{"formula": "C₆H₅Cl₂NO", "sg": "P2₁/c", "xc": "r²SCAN+rVV10 shifted to the HSE06 gap", "refractive index nc at 589 nm": 1.74, "refractive index nb at 589 nm": 1.87, "refractive index n at 589 nm for polarisation normal to (100)": 1.99}
{"formula": "AgBr3", "sg": "R-3m", "xc": "r²SCAN+rVV10 shifted to the HSE06 gap", "ordinary refractive index at 589 nm": 2.04, "refractive index nc at 589 nm": 4.62}
{"formula": "IrIn₃Na₃O₈", "sg": "R3̄m", "xc": "r²SCAN shifted to the HSE06 gap", "ordinary refractive index at 589 nm": 1.90, "refractive index nc at 589 nm": 1.67}
{"formula": "GaLiI₄", "sg": "P2₁/c", "xc": "r²SCAN shifted to the HSE06 gap with spin–orbit coupling", "refractive index nb at 589 nm": 2.12, "n (λ = 589 nm, E at 37° to c)": 2.16, "n(589 nm) at 40° from the a axis": 2.19}
{"formula": "La₂MoO₁₀Se₂", "sg": "P1̄", "xc": "r²SCAN shifted to the HSE06 gap", "n(589 nm) at 59° from the a axis": 1.97, "n (λ = 589 nm, E at 31° to b)": 2.01, "n (λ = 589 nm, E at 33° to c)": 2.02}
{"formula": "GaPSe₄", "sg": "P222", "xc": "r²SCAN+rVV10 shifted to the HSE06 gap", "refractive index n along [100] at λ = 589 nm": 2.67, "refractive index nb at 589 nm": 2.64, "refractive index nc at 589 nm": 2.50}
{"formula": "K₃NpO₈", "sg": "P2₁/c", "xc": "r²SCAN shifted to the HSE06 gap", "refractive index nb at 589 nm": 1.77, "n (λ = 589 nm, E at 17° to c)": 1.79, "n(589 nm) at 13° from the a axis": 1.89}
{"formula": "Sn₃SrO₄", "sg": "P6̄2c", "xc": "r²SCAN shifted to the HSE06 gap", "ordinary refractive index at 589 nm": 2.55, "refractive index nc at 589 nm": 2.67}
{"formula": "TiMnKS₃", "sg": "P1̄", "xc": "r²SCAN shifted to the HSE06 gap", "n(589 nm) at 6° from the a axis": 2.32, "n (λ = 589 nm, E at 12° to b)": 2.58, "index of refraction at 589 nm almost perpendicular to the ab-plane": 3.99}
{"formula": "Pu₃PaRb₃Se₈", "sg": "R3̄m", "xc": "r²SCAN+rVV10 shifted to the HSE06 gap", "ordinary refractive index at 589 nm": 2.75, "refractive index nc at 589 nm": 2.13}
{"formula": "CsH₂F", "sg": "Pmmn", "xc": "r²SCAN+rVV10 shifted to the HSE06 gap", "refractive index n along [100] at λ = 589 nm": 1.50, "refractive index nb at 589 nm": 1.47, "refractive index nc at 589 nm": 1.48}
{"formula": "OsCs₃N₃", "sg": "P6₃/m", "xc": "r²SCAN+rVV10 shifted to the HSE06 gap", "ordinary refractive index at 589 nm": 2.07, "refractive index nc at 589 nm": 1.86}
{"formula": "VSnCaF₆", "sg": "P3̄1c", "xc": "r²SCAN+U shifted to the HSE06 gap", "ordinary refractive index at 589 nm": 1.68, "refractive index nc at 589 nm": 1.66}
{"formula": "FePO₄", "sg": "Pna2₁", "xc": "r²SCAN+U shifted to the HSE06 gap", "refractive index n along [100] at λ = 589 nm": 1.67, "refractive index nb at 589 nm": 1.67, "refractive index nc at 589 nm": 1.68, "expt.": "FePO4 (heterosite, Pnma): refractive index = 1.91 (at 589 nm, greatest principal value, natural mineral, may contain Mn); FePO4 (phase not stated): refractive index = 1.75 (at 589 nm, middle principal value)"}
{"formula": "NbI₂Br₂", "sg": "Immm", "xc": "r²SCAN+rVV10 shifted to the HSE06 gap", "refractive index n along [100] at λ = 589 nm": 3.27, "refractive index nb at 589 nm": 3.23, "refractive index nc at 589 nm": 2.91}
{"formula": "Cs3BAs2", "sg": "C2/c", "xc": "r²SCAN+rVV10 shifted to the HSE06 gap", "n (λ = 589 nm, E at 51° to c)": 2.17, "refractive index nb at 589 nm": 2.18, "n(589 nm) at 31° from the a axis": 3.19}